Simulation summary

Within PBEsol, the band of the C-H stretch of CH bonded to two C and Co (the higher in wavenumber of 2 such; 3 modes per cell) at the reacting site after the step CoCp(CO)2 → Co(C5H5)(CO)* + CO* on pristine Mo(110) (slab model with a cell area of 1.1 nm²) (remark: not checked against measurements; the product may have lower forms) is found to have an absolute IR intensity A per cell (E-field perpendicular to the surface) of 0.4 km/mol. polar orthorhombic Hf₀.₅Zr₀.₅O₂ with Sn substituting for 6.25% of the cations (+2% biaxially strained (001) film, disorder represented by a single Hf₁₅Zr₁₅Sn₂O₆₄ SQS, concerted polarization flip along the tetragonal pathway) was studied in r2SCAN+rVV10 (remark: the tetragonal structure is no minimum here, so the path may pass by others), where its transition-state volume per cation equals 34.60 Å³ and its computed band gap (at the transition state) equals 4.63 eV. Within LDA, a rutile cell of 12 TiO₂ formula units in which 4 Zn and 8 Ta occupy Ti sites (minimum-energy arrangement found, unstressed, SG P42/mnm, parent rutile axes a ≤ b, single domain, T = 0 K, fixed strain) (remark: the same calculation in r2SCAN+rVV10 missed its lab check; undoped rutile TiO2 comes out much too soft) is found to have an εr along b between E = −1 and +1 MV/cm of 36.1, an induced polarisation along the b axis at 1 MV/cm of 3.10 μC/cm2 and a charged energy density for a b-axis field of 1 MV/cm of 1.55 J/cm³. A surface Ni atom (bonded to H and 5 Si, and to Si of the adsorbate; 0.2 Å above the adsorbate-free surface's top heavy atom) beside intact adsorbed SiH3(NEt2) on bare NiSi(010), in the setting Pnma, whose b is the shortest axis (coverage 0.89 per nm²) was studied in PBEsol ΔSCF on r2SCAN+rVV10 geometries (remark: its lab check passed, but had no case like this; the thin slab distorts; the surface is metastable, as it has a lower form), where its Ni 2p3/2 relative binding energy (substrate line set to zero) equals -0.39 eV. Within optB88-vdW//rev-vdW-DF2, SiH₂I₂* → SiHI₂* + H* on Co/Si-terminated CoSi(100) with 1.9 EtCp/nm² preadsorbed (periodic surface cell of 1.56 square nanometres) (remark: the same calculation in rev-vdW-DF2 missed its lab check on clean surfaces' barriers; the clean surface's cell may differ in width; the clean surface's value is doubtful) is found to have a transition-state destabilisation relative to the clean surface, both energies referenced to the gas (positive = less stable) of -0.29 eV. Within r2SCAN, (Be, Ti) co-doped layered hexagonal AlN with 25% Be and 25% Ti on the cation sites, layers held flat (cell and ions relaxed to zero stress, single Al₂₄Be₁₂Ti₁₂N₄₈ SQS cell) (remark: not checked against measurements) is found to have a total energy relative to the wurtzite structure of 112.6 meV per formula unit. An O atom (bonded to 2 In and 2 Ga at 1.87 to 2.42 Å) in amorphous indium gallium oxide with an atomic In:Ga ratio of 2:1 (non-defective cell, melt-quench realization 5) was studied in r2SCAN with semicore states (remark: such values missed their lab check; a learned potential made the glass), where its C_Q (e²qQ/h) of ¹⁷O equals 2.43 MHz. An In atom (bonded to 5 O at 2.05 to 2.21 Å) in amorphous In2O3 (defect-free, quenched sample 6) was studied in LAK on r2SCAN geometries (remark: such values missed their lab check, which had only other elements; a learned potential made the glass), where its C_Q(¹¹⁵In) equals -179 MHz. Within HSE06, a substitutional gold impurity at the indium site (AuIn) in indium phosphide InP (charge +1, spin 3/2, about Td symmetry, nucleus: In with 4 P at 2.56 Å, 7.22 Å from the atom with the most spin, mean of 12 alike) (remark: the ground state is unsure) is found to have an integrated spin magnetization in the atom's Voronoi volume of -0.001 electrons, a s-projected spin magnetization within the atom's PAW sphere of -0.001 electrons, a PAW-sphere p spin population of the atom of -0.002 electrons and a d-projected spin magnetization within the atom's PAW sphere of 0.001 electrons. Within r2SCAN on HSE06 geometries, a substitutional osmium impurity at the hafnium site (OsHf) in monoclinic HfO₂ (charge +1, spin 3/2, about C1 symmetry, nucleus: Hf with 7 O at 2.03 to 2.33 Å, 3.37 Å from the atom with the most spin) is found to have an integrated spin magnetization in the atom's Voronoi volume of 0.007 electrons. The ligand transfer F* + TiCl4 → Cl* + TiFCl3, which hands Cl to a top Hf atom (originally bonded to 6 F; already with 1 Cl in place of as many F) on (100) surface of HfF₄ (in-plane supercell area: 1.52 nm2) was studied in transition-state theory on ωB97M-V//r2SCAN+rVV10 (remark: r2SCAN+rVV10 missed its lab check on barriers; a lower path may exist; the barrier may be largely the molecule's release from another site; the products lie above the transition state), where its log10 r (r in s⁻¹ per free site) from the gas phase at 1 Torr, 150 °C equals -1.2, its log10 r (r in s⁻¹ per free site) from the gas phase at 1 Torr, 250 °C equals -0.8, its log10 r (r in s⁻¹ per free site) from the gas phase at 1 Torr, 350 °C equals -0.6, its common logarithm of the elementary-step rate constant in s⁻¹ at 150 °C, referenced to the adsorbed state equals 0.9, its common logarithm of the elementary-step rate constant in s⁻¹ at 250 °C, referenced to the adsorbed state equals 3.2 and its common logarithm of the elementary-step rate constant in s⁻¹ at 350 °C, referenced to the adsorbed state equals 4.9. A surface Ti atom (bonded to H and 5 N; 0.1 Å above the adsorbate-free surface's top heavy atom; one of 2 alike) beside the adsorbed product of the step H2 → H* + H* (H2 dissociates at a bond to H) on bare TiN(100) surface (areal coverage of 0.86 per square nanometer) was studied in r2SCAN ΔSCF on r2SCAN+rVV10 geometries (remark: its lab check passed, but had no case like this; its calibration, in a metal, may not carry over; the product may have lower forms), where its Ti 2p3/2 core-level binding energy relative to EF (calibrated against one experimental peak) equals 455.01 eV. Within r2SCAN, an O atom (bonded to 3 In and 1 Zn; 2.97 Å from the defect) at an O vacancy (charge 0; the missing O was bonded to 3 In and 1 Zn; nearest metals In at 2.0 Å, In at 2.1 Å, In at 2.5 Å, Zn at 2.8 Å and In at 3.0 Å) in amorphous indium zinc oxide with an atomic In:Zn ratio of 2:1 (remark: not checked against measurements; a learned potential made the glass; it may ionize in a larger cell; with the core hole its sign may differ) is found to have an initial-state O 1s core-level shift (CLS) from the mean O binding energy in the defect-free film of 0.00 eV and an initial-state O 1s core-level shift (CLS) from the same atom's binding energy in the pristine structure of 0.24 eV. Within r2SCAN-D4//ωB97X-D3(BJ), the reactant complex of the gas-phase protolysis MoCp2Cl2 + CH3OH → Mo(CH3O)CpCl2 + CpH (multiplicity = 1) (remark: not checked against measurements) is found to have an enthalpy at 298 K with respect to the infinitely separated reactants of -40.3 kJ mol⁻¹. F-43m AlP containing 7.6×10²⁰ cm⁻³ of Mg_Al defects (3.12% of Al sites) (periodically repeated neutral dopants, lattice constants fixed at the undoped r2SCAN values, no SOC) was studied in LAK on r2SCAN geometries (remark: not checked against measurements), where its M_rms·V_cell for dopant scattering of holes (q = 0.57 Å⁻¹, states 0.15 eV from Ev) equals 63 eV Å³. Within PBEsol on HSE06 geometries, Ca on Y's site next to F on O's site in cubic Y2O3 [Ia-3] (charge +1, spin 1/2, on the Y site with 6 O at a mean 2.28 Å, about C1 symmetry, nucleus: Y with 6 O at 2.22 to 2.31 Å, 2.31 Å from the atom with the most spin) is found to have an integrated spin magnetization in the atom's Voronoi volume of -0.008 electrons. Si on Hf's site in HfZrO4 [Pc] (net spin 1 μB at charge -1 and 0 μB at charge -2) was studied in HSE06 (remark: such barriers missed their lab check, and real ones can be far lower), where its classical electron trapping barrier from configuration-coordinate potential energy curves, defect charge -1 before capture equals 0.04 eV and its Marcus electron-capture barrier, q = -1 equals 0.06 eV. A Zn atom (bonded to 4 O; 2.51 Å from the defect) at an O vacancy with one H 4.2 Å away (charge -1; as H on metal; the missing O was bonded to 4 Zn; the metals nearest to the vacant site are Zn at 1.5 Å, Zn at 1.7 Å, In at 2.1 Å, Zn at 2.7 Å and Zn at 3.3 Å) in In-Ga-Zn oxide (amorphous, 1:1:4 metal atomic ratio) was studied in r2SCAN (remark: not checked against measurements; a learned potential made the glass; it may ionize in a larger cell; metals trap two of the electrons, and in HSE06 such forms are almost never as stable as charge +1; without the cell's charged background, about 0.2 eV higher per unit of positive charge; with the core hole its sign may differ), where its initial-state Zn 1s core-level shift (CLS) from the mean Zn binding energy in the defect-free film equals 0.17 eV and its initial-state Zn 1s core-level shift (CLS) from the same atom's binding energy in the pristine structure equals 0.07 eV. Within rev-vdW-DF2//r2SCAN+rVV10, the reaction Zn(CH3)2(g) → ZnCH3* + CH3* (dissociative adsorption; ZnCH3 goes to the As atom and CH3 to the In atom) at a threefold atom at the trench's edge and the dimer atom that it bears (bare In and bare As) on adsorbate-free InAs(001)-β2(2×4) (2.96 nm² simulation cell) (remark: r2SCAN+rVV10 missed its lab check on barriers) is found to have a surface reaction barrier from the adsorbed reactant, E_act of 0.44 eV, a relative energy of the transition state (zero = separated reactants) of -0.12 eV, a backward reaction barrier of 0.63 eV and an energetic span δE, max(Ej − Ei) with state j after state i of 0.44 eV. the reaction Ru(acac)2(CO)2* + H* → Ru(acac)(CO)2* + Hacac* on Ru(0001) precovered with 7.5 H per nm² (1.59 nm² cell, Hacac: acetylacetone (enol), acac: acetylacetonate) was studied in optB88-vdW//rev-vdW-DF2 (remark: the same calculation in rev-vdW-DF2 missed its lab check on clean surfaces' barriers; only an estimate, as no saddle converged), where its Ea relative to separately adsorbed reactants equals 1.57 eV. A Ti atom (in Cl3Ti; bonded to 3 Cl, and to 2 O of the surface) of the adsorbed product of the step TiCl4 → TiCl3* + Cl* on bare β-Ga2O3(010) (coverage 0.73 per nm²) was studied in r2SCAN on r2SCAN+rVV10 geometries (remark: the surface is metastable, as it has a lower form; the product may have lower forms; less sure, as electrons probably drifted into a level that the hole pulls down), where its Bader atomic charge q(Ti) in the core-hole final state, hole charge counted equals 1.86 e and its change in adsorbate Bader electron population from the ground state to the core-hole state (overestimates electron transfer) equals 0.76. Within LDA, Pca2₁ ZrO₂ with 6.25% In on cation sites, compensated by vacancies on 1.56% of O sites (uniform switching with polar-spacer interchange, (111) film, ε_biax = 0%, one quasirandom Zr₃₀In₂O₆₃ cell) (remark: the same calculation in r2SCAN+rVV10 missed its lab check; real films switch at far lower fields) is found to have an Ec,int from the path's maximum slope, forward direction of 8.6 MV/cm and an ideal coercive field from the steepest point of the switching energy profile, backward of 7.3 MV/cm. Within ωB97M-V//ωB97X-D3(BJ), gaseous VPhCl2 (name: dichloro(phenyl)vanadium) (remark: not checked against measurements) is found to have an AEA of 2.59 eV. Within HSE06-D3(BJ)//r2SCAN+rVV10, the reaction Mg-O-H* + InMe3 → Mg-O-InMe2* + CH4 (next cycle's ligand exchange; following O-H* + MgCp2 → O-Mg(C5H5)* + CpH and then O-Mg(C5H5)* + H2O → O-Mg(OH)* + CpH; the grafted Mg is bonded to two O and one OH of the surface) on α-cristobalite SiO2(101) with 4.9 single silanols per nm² (1.63 nm² cell) (remark: the reference surface relaxed to a lower form; the starting fragment isn't quite the equation's) is found to have a computed initial band gap Eg of the thin slab with its surface states of 6.62 eV, an E_HOMO − E_vac of the slab before the reaction step of -7.90 eV, a pre-reaction slab LUMO (vs. vacuum) of -1.29 eV, a computed band gap of the thin slab at the transition state (surface states included) of 5.73 eV, a computed HOMO–LUMO gap of the thin slab after reaction (including surface states, any gaseous by-product removed) of 5.67 eV and a slab HOMO energy vs. vacuum after reaction (any gas-phase product removed) of -6.91 eV.